## Co2 Ge4 La3 (C2/m), Si atom occupying a Ge lattice site (Si_Ge) (3-fold site), 1 in 12
LDA results
density of states N(E) averaged over approximately EF ± 0.4 eV: 0.663 states/eV per atom

## AlB2-type YB2 (P6/mmm)
vdW-DF3-opt1 results
density of states N(E) averaged over approximately EF ± 0.4 eV: 0.336 states/eV per atom

## W4Mo5 (I4/mmm), V substituting for W, 25% V
r2SCAN-L results
density of states N(E) averaged over approximately EF ± 0.4 eV: 0.526 states/eV per atom

## Br4 Cl2 Ir1 Li2 (P-1)
LDA results
density of states N(E) averaged over approximately EF ± 0.4 eV: 0.638 states/eV per atom

## Al2 Cu3 Ni3 (P3m1)
PBEsol results
density of states N(E) averaged over approximately EF ± 0.4 eV: 0.796 states/eV per atom
spin polarization near the Fermi level: -34.82 %
max. atomic spin moment ms: 0.599 Bohr magnetons

## TiAl3 (P63/mmc)
optB88-vdW results
density of states N(E) averaged over approximately EF ± 0.4 eV: 0.568 states/eV per atom

## Co4 Ir1 Zr1 (F-43m)
PBEsol results
density of states N(E) averaged over approximately EF ± 0.4 eV: 1.281 states/eV per atom
spin polarization near the Fermi level: -56.70 %
max. atomic spin moment ms: 1.495 Bohr magnetons

## Hf1 N4 Ta1 Zr2 (P3m1)
optB88-vdW results
density of states N(E) averaged over approximately EF ± 0.4 eV: 0.335 states/eV per atom

## Sc6RuP2 (P31m)
HSE12s results
density of states N(E) averaged over approximately EF ± 0.4 eV: 0.785 states/eV per atom

## W2V2S5Te3 (P3m1), Mo substituting for W (next to 6 Te), 1 in 6
LDA results
density of states N(E) averaged over approximately EF ± 0.4 eV: 0.447 states/eV per atom
spin polarization near the Fermi level: -8.59 %
total magnetic moment per cell: 3.202 Bohr magnetons
max. atomic spin moment ms: 0.478 Bohr magnetons

## HfTa2C2 (Immm)
r2SCAN+SOC results
density of states N(E) averaged over approximately EF ± 0.4 eV: 0.289 states/eV per atom

## Mo3 V5 (P4/mmm), W atom occupying a Mo lattice site (W_Mo) (site 2 of 2), 1 in 12
r2SCAN results
density of states N(E) averaged over approximately EF ± 0.4 eV: 1.082 states/eV per atom

## La1 P2 Pd4 (P42/mnm)
optB88-vdW results
density of states N(E) averaged over approximately EF ± 0.4 eV: 0.617 states/eV per atom

## Pd1 Rh2 Zn9 (P4/mmm), neutral Pd vacancy defect (Vac_Pd), 48-atom cell
HSEsol results
density of states N(E) averaged over approximately EF ± 0.4 eV: 0.288 states/eV per atom

## Al2 Ni1 O4 (I41/amd), Te atom occupying an Al lattice site (Te_Al), 1 in 8
r2SCAN results
density of states N(E) averaged over approximately EF ± 0.4 eV: 0.164 states/eV per atom
spin polarization near the Fermi level: -99.97 %
total magnetic moment per cell: 7 Bohr magnetons
max. atomic spin moment ms: 1.572 Bohr magnetons

## AlB2-type MoB2, neutral interstitial C (C_i), 24-atom cell
PBEsol results
density of states N(E) averaged over approximately EF ± 0.4 eV: 0.357 states/eV per atom

## YbIn (Pm-3m), neutral Xe interstitial, 32-atom cell
SG4 results
density of states N(E) averaged over approximately EF ± 0.4 eV: 0.474 states/eV per atom

## Cu3 O5 Sr2 (Cmmm), C atom occupying an O lattice site (C_O) (site 1 of 3), 5% C
SCAN+rVV10 results
density of states N(E) averaged over approximately EF ± 0.4 eV: 0.317 states/eV per atom

## Ba1 Rh3 Zn2 (P6/mmm)
PBEsol results
density of states N(E) averaged over approximately EF ± 0.4 eV: 1.092 states/eV per atom
polycrystalline shear modulus in the Voigt-Reuss-Hill approximation: 51.00 GPa
Hill Young's modulus EH: 134.6 GPa
C11: 177.9 GPa
C12: 93.70 GPa
C13: 89.79 GPa

## Nb1 S8 Ta2 W1 (P3m1)
optB88-vdW results
density of states N(E) averaged over approximately EF ± 0.4 eV: 0.512 states/eV per atom

## C1 Sc1 Sn1 Zr1 (P-6m2), P atom occupying a C lattice site (P_C), 1 in 8
HSE06 results
density of states N(E) averaged over approximately EF ± 0.4 eV: 0.280 states/eV per atom

## Ni3 Se4 V1 (P-43m), Ta atom occupying a vanadium lattice site (Ta_V), 1 in 4
HSE06 results
density of states N(E) averaged over approximately EF ± 0.4 eV: 0.622 states/eV per atom

## Br4 K1 O1 Os1, two-dimensional (2D) nanosheet
r2SCAN+rVV10 results
density of states N(E) averaged over approximately EF ± 0.4 eV: 0.629 states/eV per atom

## La1 Nb2 Ni9 (C2/m), neutral Nb vacancy defect (Vac_Nb), 36-atom cell
BEEF-vdW results
density of states N(E) averaged over approximately EF ± 0.4 eV: 1.128 states/eV per atom

## Ti3InS6 (P-3m1)
HSEsol results
density of states N(E) averaged over approximately EF ± 0.4 eV: 0.286 states/eV per atom

## Ni1 P1 S1 (Pca21)
BEEF-vdW results
density of states N(E) averaged over approximately EF ± 0.4 eV: 0.576 states/eV per atom

## Nb1 V4 Zr1 (F-43m)
rMS-RPBEl results
density of states N(E) averaged over approximately EF ± 0.4 eV: 1.564 states/eV per atom

## Ni5As (C2/m)
PBEsol results
density of states N(E) averaged over approximately EF ± 0.4 eV: 1.292 states/eV per atom

## C3 Ge5 Si4 Sn4 (P1), Sb atom occupying a Si lattice site (Sb_Si) (site 1 of 4), 1 in 8
HSE06 results
density of states N(E) averaged over approximately EF ± 0.4 eV: 0.069 states/eV per atom

## MoIr5Al4 (P4/mmm), neutral Ir vacancy (site 3 of 3), 40-atom cell
r2SCAN results
density of states N(E) averaged over approximately EF ± 0.4 eV: 0.244 states/eV per atom

## Al2 B1 Fe6 (P-62m), neutral Fe vacancy defect (Vac_Fe) (13-fold site), 27-atom cell
r2SCAN+rVV10 results
density of states N(E) averaged over approximately EF ± 0.4 eV: 0.490 states/eV per atom
spin polarization near the Fermi level: -47.69 %
total magnetic moment per cell: 40.9 Bohr magnetons
max. atomic spin moment ms: 2.703 Bohr magnetons

## As3 Ge3 Sc10 (P-62m)
PBEsol results
density of states N(E) averaged over approximately EF ± 0.4 eV: 0.744 states/eV per atom